Cd₆SeTe₅ (No. 146) was studied in MACE-MPA-0+D3(BJ) (machine-learned potential), where its shear modulus (VRH average) equals 11.06 GPa, its E_VRH equals 30.31 GPa, its elastic modulus C11 equals 54.86 GPa, its elastic modulus C12 equals 35.02 GPa, its elastic modulus C13 equals 26.10 GPa and its elastic modulus C33 equals 67.10 GPa.

Within GGA-PBEsol, AuInAt₄ (No. 82) (keeping the AgInAt₄ lattice) is found to have a lowest zone-centre optic mode frequency (negative when imaginary) of 15.14 cm^-1.

Within GGA-PBEsol, BaSr2CaSeS3 (Pm) is found to have a bulk modulus B of 51 GPa.

Within HSE06, In2Al3As4Sb (R3m) is found to have an average volume per atom of 26 Å3/atom.